Computed values

P for Ge in plane 3 (site 4, with 4 Si as neighbours) at a contact of amorphous Ti0.50(Si,Ge)0.50 on Si0.5Ge0.5, sample 2 was studied in r2SCAN, where its change in volume relative to the undoped structure equals -0.0602 Å³, its residual energy (dopant removed) equals 0.00059 eV and its absolute residual volume change after dopant removal equals 0.12 Å³.
Within PET-MAD (a learned potential), the a-SiO$_2$ model E O migration step at site 41 (path O-Si(IV)-O, Si-O-Si 123°/120°, total charge -1) is found to have a formation energy referenced to the atom in crystalline Si and the host in the same charge state of 3.97 eV and a site energy difference (final site minus initial site) of 0.0857 eV.
Within BEEF-vdW (Quantum ESPRESSO), an O adlayer on a monolayer Pt film atop Rh on Ru(0001) under an imposed strain of +2% is found to have an adsorption energy E$_{ads}$ of O at 1/4 monolayer of -0.712 eV, an oxygen adsorption energy for the coverage step from 1/4 to 1/2 ML of -0.194 eV, a differential O adsorption energy from 1/2 to 1 ML of 0.654 eV and a vertical vibrational frequency of oxygen at a coverage of 1/4 monolayer of 433 1/cm.
the Ru grain boundary on (10$\bar{1}$2) with interstitial hole 1 occupied by O was studied in LDA (Quantum ESPRESSO, on a learned potential's structure), where its segregation energy per defect equals -2.01 eV and its boundary energy γ equals -0.817 J m-2.
Within r2SCAN (VASP, relaxed, force limit: 0.01, spin orbit: False), In replacing Si in atomic layer 3 of the interface between amorphous Ti$_{0.50}$(Si,Ge)0.50 and Si$_{0.5}$Ge$_{0.5}$ (site 1, coordinated to 2 Ge and 2 Si, wide sample 1) is found to have an E$_{seg}$ (bulk → site) of -0.179 eV, a change in electron Schottky barrier height of 0.210 eV and a change in volume relative to the undoped structure of 7.18 Å³.
Within PET-MAD (a learned potential), the O-to-O hop of magnesium past substitutional Sn on the Si⁴⁺ site in model B of the Si(110)–SiO$_2$ interface (Si–O–Si bond angles 139° and 128° around site 23) is found to have a site energy difference (final site minus initial site) of 2.18 eV and a migration barrier of 2.77 eV.
Si hopping along O-Si⁴⁺-O at a Si(110)/SiO2 interface, model D (around 29: Si-O-Si 158° and 144°) was studied in PET-MAD (a learned potential), where its ΔE$_f$ referenced to the same atom in the Si crystal equals 4.23 eV and its site energy difference (final site minus initial site) equals -0.750 eV.
Within r2SCAN (our DFT code), oxygen adsorbed on -2%-strained Re(0001) with a subsurface Ir layer (remark: may be unconverged) is found to have a work function shift at 1/4 ML coverage of -0.15 eV.
a Σ5(210) grain boundary in Rh with P at interstitial site 1 and a vacancy at the loose site was studied in PET-MAD (a learned potential, grain ang: 16, relaxed ang: 12), where its segregation energy per defect equals -1.54 eV and its grain-boundary free volume equals 1.61 angstrom.
Within r2SCAN (PySCF, basis: jul-cc-pV(Q+d)Z), the formation of H$_3$Si–SiH(OH)–F by insertion of SiH(OH) into H$_3$Si–F is found to have a prereactive complex binding energy of 12.54 kJ/mol, a ΔE‡ for insertion of 4.82 kJ/mol and a ΔE$_r$ of -212.54 kJ/mol.
a (10$\bar{1}$4) grain boundary in ruthenium with carbon filling interstices 1 and 2 and sulfur replacing the host atom at the crowded site was studied in r2SCAN (our DFT code, on a learned potential's structure, mesh ang: 32), where its segregation energy per defect equals -1.39 eV and its boundary energy γ equals -0.524 J m-2.
Within PET-MAD (a learned potential), a +2% strained Pt/Pt/V(110) slab with adsorbed O atoms is found to have an adsorption energy E$_{ads}$ of O at 1/4 monolayer of -1.74 eV, an oxygen adsorption energy for the coverage step from 1/4 to 1/2 ML of -1.20 eV, a differential O adsorption energy from 1/2 to 1 ML of 0.277 eV and a vertical vibrational frequency of oxygen at a coverage of 1/4 monolayer of 418 1/cm.